First-principles data

* a-GeSe, reaction Ge-Ge + H2O → Ge-OH + H-Ge of one molecule with one Ge-Ge bond, for one 2.59 Å Ge–Ge bond giving a low transition state and a low product, where the attacked Ge has 2 Se and 1 Ge nearest neighbours and the leaving Ge has 3 Se and 1 Ge at 107°, 116° and 122° to the bond: r2SCAN+rVV10 (remark: this method missed its lab check on reaction energies; a learned potential made the glass) G(products) − G(reactants) at 25 °C with each gas at 1 bar 0.51 eV, G(products) − G(reactants) at 400 °C with each gas at 1 bar 1.07 eV, G(products) − G(reactants) at 900 °C with each gas at 1 bar 1.75 eV
* amorphous SiBCN with 8 at.% H (Si₂₈B₂₄N₅₄C₈H₁₀ model), reaction B-C + CH3OH → B-OCH3 + H-C of one molecule with one B-C bond, one site chosen for a low TS energy: bond length 1.53 Å, B under attack bound to 2 N and 1 C, departing C bound to 2 B and 2 Si at 86°, 113° and 129° from the bond: r2SCAN+rVV10 (remark: this method missed its lab check on reaction energies; the glass is a bond-switching model; this glass's gap and easiest reactions may be those of defects) G(products) − G(reactants) at 25 °C with each gas at 1 bar 0.21 eV, G(products) − G(reactants) at 400 °C with each gas at 1 bar 0.94 eV, G(products) − G(reactants) at 900 °C with each gas at 1 bar 1.87 eV
* a-La₂Si₂O₇, reaction Si-O + CH3OH → Si-OCH3 + H-O of one molecule with one Si-O bond, at one 1.63 Å bond picked for a low transition state and for a low product, with the attacked Si bonded to 4 O, and the leaving O to 1 Si and 2 La at angles of 100° and 130° to the bond: r2SCAN+rVV10 (remark: this method missed its lab check on reaction energies; a learned potential made the glass; other bonds change too; the search is unsure in glasses with a metal; includes a lasting rearrangement of the glass) G(products) − G(reactants) at 25 °C with each gas at 1 bar -0.24 eV, G(products) − G(reactants) at 400 °C with each gas at 1 bar 0.47 eV, G(products) − G(reactants) at 900 °C with each gas at 1 bar 1.37 eV
* Si₃₆F₈O₆₈ model of FSG (SiOF) containing 7 atom % F, reaction Si-O + HBr → Si-Br + H-O of one molecule with one Si-O bond, attack on Si bonded to 4 O, cleaving one 1.63 Å bond to O that bridges 2 Si at 128°, site chosen for low product energy: r2SCAN+rVV10 (remark: this method missed its lab check on reaction energies; the glass is a bond-switching model) G(products) − G(reactants) at 25 °C with each gas at 1 bar 0.38 eV, G(products) − G(reactants) at 400 °C with each gas at 1 bar 0.94 eV, G(products) − G(reactants) at 900 °C with each gas at 1 bar 1.65 eV
* amorphous InGaZnO4, reaction In-O + H2 → In-H + H-O of one molecule with one In-O bond, at one 2.26 Å bond picked as typical, with the attacked In bonded to 6 O, and the leaving O to 2 Zn and 2 In at angles of 90°, 99° and 132° to the bond: r2SCAN+rVV10 (remark: this method missed its lab check on reaction energies; a learned potential made the glass; other bonds change too; the search is unsure in glasses with a metal; reducing the cations instead may be far more favourable) G(products) − G(reactants) at 25 °C with each gas at 1 bar 1.66 eV, G(products) − G(reactants) at 400 °C with each gas at 1 bar 2.15 eV, G(products) − G(reactants) at 900 °C with each gas at 1 bar 2.82 eV
* a-In₂O₃, reaction In-O + HBr → In-Br + H-O of one molecule with one In-O bond, for a single typical 2.19 Å bond, target In 6-fold coordinated by O, leaving O 4-fold by In at 97°, 98° and 99° to the bond: r2SCAN+rVV10 (remark: this method missed its lab check on reaction energies; a learned potential made the glass; other bonds change too; the search is unsure in glasses with a metal; the molecule falls apart with no barrier) G(products) − G(reactants) at 25 °C with each gas at 1 bar 1.67 eV, G(products) − G(reactants) at 400 °C with each gas at 1 bar 2.26 eV, G(products) − G(reactants) at 900 °C with each gas at 1 bar 3.04 eV
* a-MgSiO₃, reaction Mg-O + H2 → Mg-H + H-O of one molecule with one Mg-O bond, site picked for a low product: 2.02 Å bond, attacked Mg coordinated by 5 O, leaving O coordinated by 1 Si and 2 Mg at 91°, 137° to the bond: r2SCAN+rVV10 (remark: this method missed its lab check on reaction energies; a learned potential made the glass; other bonds change too; the search is unsure in glasses with a metal; counted from a lower form of the glass) G(products) − G(reactants) at 25 °C with each gas at 1 bar 1.15 eV, G(products) − G(reactants) at 400 °C with each gas at 1 bar 1.66 eV, G(products) − G(reactants) at 900 °C with each gas at 1 bar 2.34 eV
* amorphous silicon oxycarbide with 9% C and no H (modelled as Si42C10O64), reaction Si-C + HBr → Si-Br + H-C of one molecule with one Si-C bond, at one 1.85 Å bond picked as typical, with the attacked Si bonded to 3 O and 1 C, and the leaving C to 4 Si at angles of 106°, 114° and 122° to the bond: r2SCAN+rVV10 (remark: this method missed its lab check on reaction energies; the glass is a bond-switching model) G(products) − G(reactants) at 25 °C with each gas at 1 bar 0.48 eV, G(products) − G(reactants) at 400 °C with each gas at 1 bar 1.08 eV, G(products) − G(reactants) at 900 °C with each gas at 1 bar 1.85 eV
* a-Ta₃N₅, reaction Ta-N + NH3 → Ta-NH2 + H-N of one molecule with one Ta-N bond, for a single typical 2.08 Å bond, target Ta 6-fold coordinated by N, leaving N 4-fold by Ta at 99°, 103° and 110° to the bond: r2SCAN+rVV10 (remark: this method missed its lab check on reaction energies; a learned potential made the glass; other bonds change too; the search is unsure in glasses with a metal; the molecule splits at another bond first; the attacked bond doesn't fully break; the search may have missed a lower form) G(products) − G(reactants) at 25 °C with each gas at 1 bar 2.14 eV, G(products) − G(reactants) at 400 °C with each gas at 1 bar 2.82 eV, G(products) − G(reactants) at 900 °C with each gas at 1 bar 3.69 eV
* amorphous Si₄₀C₄₄H₆₀ (SiC:H, [H] = 42 at.%), reaction Si-C + H2S → Si-SH + H-C of one molecule with one Si-C bond, one representative site: d(Si–C) = 1.9 Å, attacked Si neighbors 4 C, leaving C neighbors 2 H + 2 Si, ∠Si–C–X = 106°, 108°, 109° from this bond: r2SCAN+rVV10 (remark: this method missed its lab check on reaction energies; the glass is a bond-switching model) G(products) − G(reactants) at 25 °C with each gas at 1 bar 2.99 eV, G(products) − G(reactants) at 400 °C with each gas at 1 bar 3.66 eV, G(products) − G(reactants) at 900 °C with each gas at 1 bar 4.52 eV
* a-SrTiO₃, reaction Sr-O + H2 → Sr-H + H-O of one molecule with one Sr-O bond, one representative site: d(Sr–O) = 2.59 Å, attacked Sr neighbors 7 O, leaving O neighbors 1 Ti + 3 Sr, ∠Sr–O–X = 89°, 97°, 110° from this bond: r2SCAN+rVV10 (remark: this method missed its lab check on reaction energies; a learned potential made the glass; other bonds change too; the search is unsure in glasses with a metal; reducing the cations instead may be far more favourable; the attacked bond doesn't fully break) G(products) − G(reactants) at 25 °C with each gas at 1 bar 1.73 eV, G(products) − G(reactants) at 400 °C with each gas at 1 bar 2.24 eV, G(products) − G(reactants) at 900 °C with each gas at 1 bar 2.92 eV
* amorphous SiO2 with one OH group to six Si (modelled as Si36O75H6), reaction Si-OH + H2S → Si-SH + H2O of one molecule with one Si-OH bond, at one 1.61 Å bond picked for a low transition state, with the attacked Si bonded to 4 O, and the leaving O to 1 H and 1 Si at an angle of 119° to the bond: r2SCAN+rVV10 (remark: this method missed its lab check on reaction energies; the glass is a bond-switching model) G(products) − G(reactants) at 25 °C with the by-product in the gas phase and each gas at 1 bar 0.70 eV, G(products) − G(reactants) at 400 °C with the by-product in the gas phase and each gas at 1 bar 0.69 eV, G(products) − G(reactants) at 900 °C with the by-product in the gas phase and each gas at 1 bar 0.68 eV
* a-LaAlO₃, reaction Al-O + HF → Al-F + H-O of one molecule with one Al-O bond, one reaction site chosen for a low transition state: 1.76 Å bond, attacked Al 4-fold coordinated by O, leaving O linked to 1 Al and 3 La, making angles of 84°, 123° and 131° with the bond: r2SCAN+rVV10 (remark: this method missed its lab check on reaction energies; a learned potential made the glass; other bonds change too; the search is unsure in glasses with a metal; the molecule falls apart with no barrier; the attacked bond doesn't fully break) G(products) − G(reactants) at 25 °C with each gas at 1 bar -1.49 eV, G(products) − G(reactants) at 400 °C with each gas at 1 bar -0.90 eV, G(products) − G(reactants) at 900 °C with each gas at 1 bar -0.14 eV
* porous OSG (SiCOH) network of composition Si₂₇C₁₈O₄₅H₅₄ with three Si atoms for every two methyl groups, reaction Si-CH3 + H2S → Si-SH + CH4 of one molecule with one Si-CH3 bond, attack at the Si of one SiO3C1 unit, 1.84 Å bond picked for low saddle-point energy, leaving C attached to 3 H and 1 Si at 111°, 111° and 111° to this bond: r2SCAN+rVV10 (remark: this method missed its lab check on reaction energies; the glass is a bond-switching model) G(products) − G(reactants) at 25 °C with the by-product in the gas phase and each gas at 1 bar -0.58 eV, G(products) − G(reactants) at 400 °C with the by-product in the gas phase and each gas at 1 bar -0.52 eV, G(products) − G(reactants) at 900 °C with the by-product in the gas phase and each gas at 1 bar -0.42 eV
* a-Zr₂Al₂O₇, reaction Zr-O + NH3 → Zr-NH2 + H-O of one molecule with one Zr-O bond, one bond, 2.03 Å, low-TS and low-product site, attacked Zr: 7 O, leaving O: 1 Al, 2 Zr, at 104° and 129° to the bond: r2SCAN+rVV10 (remark: this method missed its lab check on reaction energies; a learned potential made the glass; other bonds change too; the search is unsure in glasses with a metal; the attacked bond doesn't fully break) G(products) − G(reactants) at 25 °C with each gas at 1 bar 1.18 eV, G(products) − G(reactants) at 400 °C with each gas at 1 bar 1.85 eV, G(products) − G(reactants) at 900 °C with each gas at 1 bar 2.72 eV
* organosilicate glass (SiCOH) with one methyl group to three Si (modelled as Si30C10O55H30), reaction Si-O + HBr → Si-Br + H-O of one molecule with one Si-O bond, at one 1.62 Å bond picked as typical, with the attacked Si bonded to 4 O, and the leaving O to 2 Si at an angle of 137° to the bond: r2SCAN+rVV10 (remark: this method missed its lab check on reaction energies; the glass is a bond-switching model; the attacked bond doesn't fully break) G(products) − G(reactants) at 25 °C with each gas at 1 bar 1.83 eV, G(products) − G(reactants) at 400 °C with each gas at 1 bar 2.43 eV, G(products) − G(reactants) at 900 °C with each gas at 1 bar 3.20 eV
* hydrogenated amorphous carbon (a-C:H) with 36% H (modelled as C96H54), reaction C=C + NH3 → C(NH2)-CH of one molecule with one C=C bond, at one 1.35 Å bond picked for a low transition state and for a low product, with the attacked C bonded to 1 H and 2 C, and the double bond's other C to 1 H and 2 C at angles of 118° and 126° to the bond: r2SCAN+rVV10 (remark: this method missed its lab check on reaction energies; the glass is a bond-switching model) G(products) − G(reactants) at 25 °C with each gas at 1 bar -0.44 eV, G(products) − G(reactants) at 400 °C with each gas at 1 bar 0.21 eV, G(products) − G(reactants) at 900 °C with each gas at 1 bar 1.04 eV
* a-TiSi₂O₆, reaction Si-O + H2O → Si-OH + H-O of one molecule with one Si-O bond, single typical site: bond length 1.61 Å, Si under attack with 4 O neighbors, departing O with 2 Si neighbors and a bond angle of 134°: r2SCAN+rVV10 (remark: this method missed its lab check on reaction energies; a learned potential made the glass; other bonds change too; the search is unsure in glasses with a metal; the attacked bond doesn't fully break; counted from a lower form of the glass) G(products) − G(reactants) at 25 °C with each gas at 1 bar 0.85 eV, G(products) − G(reactants) at 400 °C with each gas at 1 bar 1.50 eV, G(products) − G(reactants) at 900 °C with each gas at 1 bar 2.34 eV
* a-GeO₂, reaction Ge-O + HBr → Ge-Br + H-O of one molecule with one Ge-O bond, for one 1.75 Å Ge–O bond chosen for its low-energy transition state, attacked Ge coordinated by 4 O, leaving O by 2 Ge, Ge–O–Ge angle 127°: r2SCAN+rVV10 (remark: this method missed its lab check on reaction energies; a learned potential made the glass) G(products) − G(reactants) at 25 °C with each gas at 1 bar -0.32 eV, G(products) − G(reactants) at 400 °C with each gas at 1 bar 0.24 eV, G(products) − G(reactants) at 900 °C with each gas at 1 bar 0.94 eV